| compound | theory | result |
|---|---|---|
| an adatom of K on free-standing monolayer 2H-MoS2 | rev-vdW-DF2 | lowest-energy charge state for a mid-gap Fermi level 1 e |
| Co/Si-terminated CoSi(100) with adsorbed CH3CCHC(CH3)O | rev-vdW-DF2 | adsorbate net charge from Bader charge analysis -1.73 e; adsorption-induced work function shift Δφ for a surface area of 1.17 nm² per adsorbate -0.34 eV; wavenumber of the stiffest harmonic adsorbate mode 3016 cm-1 |